Computed values

At the r2SCAN level, Mn substituting for Ti (site 2 of 2) in Ti2Ir3Rh3 (P-6m2) (1 in 6) shows a N(E) within ~0.4 eV of EF of 0.762 states/eV per atom, a degree of spin polarisation around EF of 2.80 %, a total magnetic moment per cell of 3.185 μ_B and a highest spin magnetic moment among all atomic sites of 3.693 μ_B. According to r2SCAN, a neutral V_Al center (next to 3 Co and 3 Cu) in Al2Cu3CoHf2 (P3m1) (32 atoms per supercell) has a N(E) within ~0.4 eV of EF of 0.524 states/eV per atom. According to SOGGA11, WMo3S6 (Pm) has a N(E) within ~0.4 eV of EF of 0.391 states/eV per atom and an E_mix (ref. Mo2S3 and W2S3, both P21/m) of -7.711 meV per atom. According to GW (G0W0@PBEsol), Hf4TeSe3H4I4 (R3m) has a calculated energy band gap of 2.58 eV. At the optB88-vdW level, Ta substituting for V in VFe4AlSi2 (R-3m) (1 in 4) (remark: doubtful: it includes the strain energy of another functional's geometry) shows a substitution energy of 0.54 eV. According to rSCAN, GaAlAg2Te4 (I-4) (remark: doubtful: it includes the strain energy of another functional's geometry) has an enthalpy of formation of -0.39 eV/atom. At the optB88-vdW level, SnPd2Ba5 (Fmmm) shows a calculated energy separation between the highest filled and lowest empty states of 0.000 eV. According to r²SCAN+SOC, a Ge_Ga center (site 2 of 2) in Al2GaInSb4 (Amm2) (1 out of 4) (remark: doubtful: it includes the strain energy of another functional's geometry) has a substitution energy of 1.22 eV. At the rev-vdW-DF2 level, a (0 1 0)-oriented surface of BiRuAs (P21/c) (9.7 Å thick layer) (remark: doubtful: it includes the strain energy of another functional's geometry) shows a surface energy σ of 1.11 J/m². At the r²SCAN+D4 level, a neutral O_i center in Ga2CaAs2O7 (R32) (36 atoms per supercell, pure elements as reference) shows a formation energy of -1.24 eV. According to HSE06, Li substituting for Zn in Sc3ZnAl2 (P4/mmm) (1 in 4) has a substitution energy of 0.73 eV. According to HSEsol, a (0 0 1)-oriented surface of β-lithium aluminum hydride (13.0 Å thick layer) has a calculated energy band gap of 5.16 eV. According to PBEsol, ditungsten boride (I4/mcm) has a N(E) within ~0.4 eV of EF of 0.546 states/eV per atom. At the PBEsol level, a neutral V_Sr center in Ag2LaSrGe2 (P-3m1) (24 atoms per supercell, pure elements as reference) shows a formation energy of 3.77 eV. According to SG4, a neutral As_i center in AlIn4As4Sb (I-4m2) (30 atoms per supercell, pure elements as reference) (remark: doubtful: it includes the strain energy of another functional's geometry) has a formation energy of 1.91 eV. According to r2SCAN, a (11-20)-oriented surface of CoFe2Mn (P-6m2) (7.3 Å thick layer) has a magnetization M of 2.94 Bohr magnetons per atom. At the PBEsol level, a Nb_Pt center (site 1 of 2) in a sheet of Pt2TiHfSe8 (1 out of 4) shows an a-axis length of 6.137 Å, a b lattice parameter of 7.080 Å, a thickness between the outermost atoms of 3.411 Å, a doped-site bond distance d_avg, averaged over the 6 nearest neighbours of 2.609 Å and a ΔA_atom/A_atom of 0.136 %. According to BEEF-vdW, an In_V center in α-TeVO4 (1 out of 8) (remark: doubtful: it includes the strain energy of another functional's geometry) has a substitution energy of 2.66 eV. At the mBEEF level, the (100) surface of FrCdP (P4/nmm) (15.7 Å film) shows an ionization potential (IP) of 3.17 eV. At the HSE06 level, the (110) surface of Ir4PtAl5 (P4/mmm) (8.3 Å film) shows a work function Φ of 5.09 eV. According to PET-OMat-S (machine-learned potential), Pt5W (Cmmm) has an enthalpy of formation of -0.23 eV/atom. According to HSE06, a neutral Rh vacancy in Mg4Rh2PtAu (R-3m) (32-atom cell, from the pure elements) (remark: doubtful: it includes the strain energy of another functional's geometry) has a formation energy of 1.36 eV. According to r²SCAN+D4, a Te_Se center (site 1 of 3) in Si2SSe3 (Cm) (1 out of 24) has a calculated largest eigenvalue gap in the neighborhood of the Fermi level of 2.213 eV and a calculated energy separation between the highest filled and lowest empty states of 2.213 eV. According to HSE12, Al6N5As (P31m) has a calculated energy band gap of 4.32 eV.